DFT results

[r2SCAN] YAl3N4 (Cm), interstitial Au, an ordered alloy (remark: this charge state isn't settled): dNN(Au–N) at q = +3 = 2.03 angstrom, dNN(Au–N) at q = +1 = 1.96 angstrom